Simulation summary

Within r2SCAN + a Boltzmann size-effect model, Co2HfSi2 [I4/mmm] (single-crystalline, (001) top surface, in-plane current with I ⟂ [100], specularity parameter p = 0 at all surfaces) (remark: not checked against measurements; its bulk resistivity comes from a calculation that missed its lab check) is found to have a resistivity at 295 K for a film thickness of 5 nm of 37.4 μΩ cm, a resistivity at 295 K for a film thickness of 10 nm of 28.6 μΩ cm and a resistivity at 295 K for a film thickness of 20 nm of 23.3 μΩ cm.

MnP-type PdSi [Pnma] ((011) top surface, current in that plane and perpendicular to [100], single crystal with fully diffuse surfaces) was studied in r2SCAN + a Boltzmann size-effect model (remark: not checked against measurements; its bulk resistivity comes from a calculation that missed its lab check), where its resistivity at 295 K for a film thickness of 5 nm equals 35.5 μΩ cm, its resistivity at 295 K for a film thickness of 10 nm equals 25.8 μΩ cm and its resistivity at 295 K for a film thickness of 20 nm equals 21.0 μΩ cm.

Within r2SCAN + a Boltzmann size-effect model, beta-lithium aluminide [Fd-3m] (single-crystalline, (111) top surface, in-plane current with I ⟂ [10-1], specularity parameter p = 0 at all surfaces) (remark: not checked against measurements; its bulk resistivity comes from a calculation that missed its lab check) is found to have a resistivity at 295 K for a film thickness of 5 nm of 77.2 μΩ cm, a resistivity at 295 K for a film thickness of 10 nm of 59.4 μΩ cm and a resistivity at 295 K for a film thickness of 20 nm of 49.2 μΩ cm.

Within r2SCAN + a Boltzmann size-effect model, PtLi [P-6m2] (single-crystalline, (0001) top surface, in-plane current with I ⟂ [11-20], specularity parameter p = 0 at all surfaces) (remark: not checked against measurements; its bulk resistivity comes from a calculation that missed its lab check) is found to have a resistivity at 295 K for a film thickness of 5 nm of 4.35 μΩ cm, a resistivity at 295 K for a film thickness of 10 nm of 3.95 μΩ cm and a resistivity at 295 K for a film thickness of 20 nm of 3.71 μΩ cm.

B2 CuPd (orientation-averaged, single crystal, diffuse surface scattering (p = 0)) was studied in r2SCAN + a Boltzmann size-effect model (remark: not checked against measurements; its bulk resistivity comes from a calculation that missed its lab check), where its resistivity at 295 K for a film thickness of 5 nm equals 13.2 μΩ cm, its resistivity at 295 K for a film thickness of 10 nm equals 8.81 μΩ cm, its resistivity at 295 K for a film thickness of 20 nm equals 6.37 μΩ cm and its resistivity at 295 K for a film thickness of 50 nm equals 4.77 μΩ cm.

Au3Zr [Pmmn] ((101)-oriented top face, current direction [010], single-crystalline, specularity p = 0, a axis shorter than b) was studied in r2SCAN + a Boltzmann size-effect model (remark: not checked against measurements; its bulk resistivity comes from a calculation that missed its lab check), where its resistivity at 295 K for a film thickness of 5 nm equals 29.1 μΩ cm, its resistivity at 295 K for a film thickness of 10 nm equals 24.4 μΩ cm and its resistivity at 295 K for a film thickness of 20 nm equals 22.1 μΩ cm.

Cu3Au-type Ir3Zr (orientation-averaged, single crystal, diffuse surface scattering (p = 0)) was studied in r2SCAN + a Boltzmann size-effect model (remark: not checked against measurements; its bulk resistivity comes from a calculation that missed its lab check), where its resistivity at 295 K for a film thickness of 5 nm equals 17.6 μΩ cm, its resistivity at 295 K for a film thickness of 10 nm equals 13.5 μΩ cm, its resistivity at 295 K for a film thickness of 20 nm equals 11.3 μΩ cm and its resistivity at 295 K for a film thickness of 50 nm equals 9.97 μΩ cm.

Within r2SCAN + a Boltzmann size-effect model, rock salt zirconium mononitride ((001)-oriented single crystal, current direction [110], completely diffuse boundary scattering at the surfaces) (remark: not checked against measurements; its bulk resistivity comes from a calculation that missed its lab check; the phonons aren't converged) is found to have a resistivity at 295 K for a film thickness of 5 nm of 19.2 μΩ cm, a resistivity at 295 K for a film thickness of 10 nm of 16.7 μΩ cm and a resistivity at 295 K for a film thickness of 20 nm of 15.4 μΩ cm.

Within r2SCAN + a Boltzmann size-effect model, Al3Ir [P63/mmc] (averaged over orientations, single crystal with fully diffuse surfaces) (remark: not checked against measurements; its bulk resistivity comes from a calculation that missed its lab check; the lattice has imaginary phonons at 295 K in one or more functionals) is found to have a resistivity at 295 K for a film thickness of 5 nm of 64.4 μΩ cm, a resistivity at 295 K for a film thickness of 10 nm of 47.5 μΩ cm, a resistivity at 295 K for a film thickness of 20 nm of 37.4 μΩ cm and a resistivity at 295 K for a film thickness of 50 nm of 30.6 μΩ cm.

Within r2SCAN + a Boltzmann size-effect model, fcc calcium [Fm-3m] ((001)-oriented single crystal, current direction [110], completely diffuse boundary scattering at the surfaces) is found to have a resistivity at 295 K for a film thickness of 5 nm of 20.8 μΩ cm, a resistivity at 295 K for a film thickness of 10 nm of 14.0 μΩ cm and a resistivity at 295 K for a film thickness of 20 nm of 10.1 μΩ cm.

delta-SnAu (single-crystalline, (10-10) top surface, in-plane current with I ⟂ [-12-10], specularity parameter p = 0 at all surfaces) was studied in r2SCAN + a Boltzmann size-effect model (remark: not checked against measurements; its bulk resistivity comes from a calculation that missed its lab check), where its resistivity at 295 K for a film thickness of 5 nm equals 27.8 μΩ cm, its resistivity at 295 K for a film thickness of 10 nm equals 21.0 μΩ cm and its resistivity at 295 K for a film thickness of 20 nm equals 17.2 μΩ cm.

Within PBEsol + a Boltzmann size-effect model, AlB2-type magnesium diboride [P6/mmm] (orientation-averaged, single crystal, diffuse surface scattering (p = 0)) (remark: not checked against measurements; its bulk resistivity comes from a calculation that missed its lab check; the phonons aren't converged) is found to have a resistivity at 295 K for a film thickness of 5 nm of 14.2 μΩ cm, a resistivity at 295 K for a film thickness of 10 nm of 10.2 μΩ cm, a resistivity at 295 K for a film thickness of 20 nm of 7.97 μΩ cm and a resistivity at 295 K for a film thickness of 50 nm of 6.51 μΩ cm.

Within r2SCAN + a Boltzmann size-effect model, tetragonal pentatungsten trisilicide ((111)-oriented single crystal, current direction [10-1], completely diffuse boundary scattering at the surfaces) (remark: not checked against measurements; its bulk resistivity comes from a calculation that missed its lab check) is found to have a resistivity at 295 K for a film thickness of 5 nm of 63.0 μΩ cm, a resistivity at 295 K for a film thickness of 10 nm of 54.5 μΩ cm and a resistivity at 295 K for a film thickness of 20 nm of 50.4 μΩ cm.

Within r2SCAN + a Boltzmann size-effect model, η2-AlCu ((111)-oriented single crystal, current direction [1-10], completely diffuse boundary scattering at the surfaces) (remark: not checked against measurements; its bulk resistivity comes from a calculation that missed its lab check) is found to have a resistivity at 295 K for a film thickness of 5 nm of 20.2 μΩ cm, a resistivity at 295 K for a film thickness of 10 nm of 13.2 μΩ cm and a resistivity at 295 K for a film thickness of 20 nm of 9.42 μΩ cm.

Within RPBE + a Boltzmann size-effect model, D022 Al3Nb [I4/mmm] (averaged over orientations, single crystal with fully diffuse surfaces, D022 structure) (remark: not checked against measurements; its bulk resistivity comes from a calculation that missed its lab check) is found to have a resistivity at 295 K for a film thickness of 5 nm of 98.4 μΩ cm, a resistivity at 295 K for a film thickness of 10 nm of 66.0 μΩ cm, a resistivity at 295 K for a film thickness of 20 nm of 47.3 μΩ cm and a resistivity at 295 K for a film thickness of 50 nm of 34.5 μΩ cm.

B2 PdSc ((001)-oriented single crystal, current direction [100], completely diffuse boundary scattering at the surfaces) was studied in r2SCAN + a Boltzmann size-effect model (remark: not checked against measurements; its bulk resistivity comes from a calculation that missed its lab check), where its resistivity at 295 K for a film thickness of 5 nm equals 14.6 μΩ cm, its resistivity at 295 K for a film thickness of 10 nm equals 12.6 μΩ cm and its resistivity at 295 K for a film thickness of 20 nm equals 11.4 μΩ cm.

D8m pentamolybdenum trisilicide ((101)-oriented single crystal, current direction [11-1], completely diffuse boundary scattering at the surfaces) was studied in r2SCAN + a Boltzmann size-effect model (remark: not checked against measurements; its bulk resistivity comes from a calculation that missed its lab check), where its resistivity at 295 K for a film thickness of 5 nm equals 54.8 μΩ cm, its resistivity at 295 K for a film thickness of 10 nm equals 47.4 μΩ cm and its resistivity at 295 K for a film thickness of 20 nm equals 43.8 μΩ cm.

Re3N [P-6m2] (single-crystalline, (10-11) top surface, in-plane current with I ⟂ [-12-10], specularity parameter p = 0 at all surfaces) was studied in r2SCAN + a Boltzmann size-effect model (remark: not checked against measurements; its bulk resistivity comes from a calculation that missed its lab check), where its resistivity at 295 K for a film thickness of 5 nm equals 17.7 μΩ cm, its resistivity at 295 K for a film thickness of 10 nm equals 14.4 μΩ cm and its resistivity at 295 K for a film thickness of 20 nm equals 12.8 μΩ cm.

NiAs-type PbPt (single-crystalline, (10-10) top surface, in-plane current with I ⟂ [-12-10], specularity parameter p = 0 at all surfaces) was studied in r2SCAN + a Boltzmann size-effect model (remark: not checked against measurements; its bulk resistivity comes from a calculation that missed its lab check), where its resistivity at 295 K for a film thickness of 5 nm equals 50.3 μΩ cm, its resistivity at 295 K for a film thickness of 10 nm equals 38.9 μΩ cm and its resistivity at 295 K for a film thickness of 20 nm equals 32.7 μΩ cm.

Within r2SCAN + a Boltzmann size-effect model, VRh3 [Pm-3m] ((110) top surface, current in that plane and perpendicular to [001], single crystal with fully diffuse surfaces) (remark: not checked against measurements; its bulk resistivity comes from a calculation that missed its lab check) is found to have a resistivity at 295 K for a film thickness of 5 nm of 17.5 μΩ cm, a resistivity at 295 K for a film thickness of 10 nm of 14.2 μΩ cm and a resistivity at 295 K for a film thickness of 20 nm of 12.3 μΩ cm.

bcc tungsten (orientation-averaged, single crystal, diffuse surface scattering (p = 0)) was studied in RPBE + a Boltzmann size-effect model, where its resistivity at 295 K for a film thickness of 5 nm equals 13.8 μΩ cm, its resistivity at 295 K for a film thickness of 10 nm equals 9.84 μΩ cm, its resistivity at 295 K for a film thickness of 20 nm equals 7.69 μΩ cm and its resistivity at 295 K for a film thickness of 50 nm equals 6.35 μΩ cm.

MAX-phase GaV2C (orientation-averaged, single crystal, diffuse surface scattering (p = 0)) was studied in r2SCAN + a Boltzmann size-effect model (remark: not checked against measurements; its bulk resistivity comes from a calculation that missed its lab check), where its resistivity at 295 K for a film thickness of 5 nm equals 39.1 μΩ cm, its resistivity at 295 K for a film thickness of 10 nm equals 32.3 μΩ cm, its resistivity at 295 K for a film thickness of 20 nm equals 28.8 μΩ cm and its resistivity at 295 K for a film thickness of 50 nm equals 26.9 μΩ cm.

CrB-type vanadium monoboride ((110)-oriented single crystal, current direction [001], completely diffuse boundary scattering at the surfaces) was studied in r2SCAN + a Boltzmann size-effect model (remark: not checked against measurements; its bulk resistivity comes from a calculation that missed its lab check), where its resistivity at 295 K for a film thickness of 5 nm equals 19.4 μΩ cm, its resistivity at 295 K for a film thickness of 10 nm equals 14.4 μΩ cm and its resistivity at 295 K for a film thickness of 20 nm equals 11.6 μΩ cm.

Within r2SCAN + a Boltzmann size-effect model, Mo3Al8 [C2/m] (single-crystalline, (110) top surface, in-plane current with I ⟂ [1-10], specularity parameter p = 0 at all surfaces) (remark: not checked against measurements; its bulk resistivity comes from a calculation that missed its lab check; it has a gap in HSE06, so may be no metal) is found to have a resistivity at 295 K for a film thickness of 5 nm of 508 μΩ cm, a resistivity at 295 K for a film thickness of 10 nm of 357 μΩ cm and a resistivity at 295 K for a film thickness of 20 nm of 271 μΩ cm.

Within PBEsol + a Boltzmann size-effect model, RhNb [Pmma] (single-crystalline, (111) top surface, in-plane current with I ⟂ [01-1], specularity parameter p = 0 at all surfaces) (remark: not checked against measurements; its bulk resistivity comes from a calculation that missed its lab check; the lattice has imaginary phonons at 295 K in one or more functionals) is found to have a resistivity at 295 K for a film thickness of 5 nm of 59.9 μΩ cm, a resistivity at 295 K for a film thickness of 10 nm of 53.9 μΩ cm and a resistivity at 295 K for a film thickness of 20 nm of 51.1 μΩ cm.

D022 Ni3Ta (orientation-averaged, single crystal, diffuse surface scattering (p = 0)) was studied in r2SCAN with spin–orbit coupling + a Boltzmann size-effect model (remark: not checked against measurements; its bulk resistivity comes from a calculation that missed its lab check), where its resistivity at 295 K for a film thickness of 5 nm equals 22.7 μΩ cm, its resistivity at 295 K for a film thickness of 10 nm equals 16.5 μΩ cm, its resistivity at 295 K for a film thickness of 20 nm equals 13.1 μΩ cm and its resistivity at 295 K for a film thickness of 50 nm equals 11.0 μΩ cm.

Within r2SCAN with spin–orbit coupling + a Boltzmann size-effect model, PtIn2 [Fm-3m] (averaged over orientations, single crystal with fully diffuse surfaces) (remark: not checked against measurements; its bulk resistivity comes from a calculation that missed its lab check) is found to have a resistivity at 295 K for a film thickness of 5 nm of 15.2 μΩ cm, a resistivity at 295 K for a film thickness of 10 nm of 10.9 μΩ cm, a resistivity at 295 K for a film thickness of 20 nm of 8.59 μΩ cm and a resistivity at 295 K for a film thickness of 50 nm of 7.14 μΩ cm.

D022 HfAl3 [I4/mmm] (D0_22 phase, single-crystalline, specularity parameter p = 0, average over crystal orientations) was studied in PBEsol + a Boltzmann size-effect model (remark: not checked against measurements; its bulk resistivity comes from a calculation that missed its lab check), where its resistivity at 295 K for a film thickness of 5 nm equals 23.5 μΩ cm, its resistivity at 295 K for a film thickness of 10 nm equals 16.9 μΩ cm, its resistivity at 295 K for a film thickness of 20 nm equals 13.3 μΩ cm and its resistivity at 295 K for a film thickness of 50 nm equals 11.1 μΩ cm.

hcp titanium ((11-20)-oriented single crystal, current direction [0001], completely diffuse boundary scattering at the surfaces) was studied in PBEsol + a Boltzmann size-effect model (remark: the lattice has imaginary phonons at 295 K in one or more functionals), where its resistivity at 295 K for a film thickness of 5 nm equals 59.6 μΩ cm, its resistivity at 295 K for a film thickness of 10 nm equals 53.1 μΩ cm and its resistivity at 295 K for a film thickness of 20 nm equals 50.1 μΩ cm.

Within r2SCAN + a Boltzmann size-effect model, ScNiAl2 [Cmcm] (single-crystalline, (101) top surface, in-plane current with I ⟂ [10-1], specularity parameter p = 0 at all surfaces) (remark: not checked against measurements; its bulk resistivity comes from a calculation that missed its lab check) is found to have a resistivity at 295 K for a film thickness of 5 nm of 31.7 μΩ cm, a resistivity at 295 K for a film thickness of 10 nm of 26.7 μΩ cm and a resistivity at 295 K for a film thickness of 20 nm of 23.9 μΩ cm.

Within r2SCAN + a Boltzmann size-effect model, Pb [Fm-3m] ((001) top surface, current in that plane and perpendicular to [110], single crystal with fully diffuse surfaces) (remark: the phonons aren't converged; the lattice has imaginary phonons at 295 K in one or more functionals) is found to have a resistivity at 295 K for a film thickness of 5 nm of 29.1 μΩ cm, a resistivity at 295 K for a film thickness of 10 nm of 23.3 μΩ cm and a resistivity at 295 K for a film thickness of 20 nm of 20.4 μΩ cm.

CrB-type scandium monosilicide (single-crystalline, (010) top surface, in-plane current with I ⟂ [001], specularity parameter p = 0 at all surfaces) was studied in r2SCAN + a Boltzmann size-effect model (remark: not checked against measurements; its bulk resistivity comes from a calculation that missed its lab check), where its resistivity at 295 K for a film thickness of 5 nm equals 80.4 μΩ cm, its resistivity at 295 K for a film thickness of 10 nm equals 65.4 μΩ cm and its resistivity at 295 K for a film thickness of 20 nm equals 56.9 μΩ cm.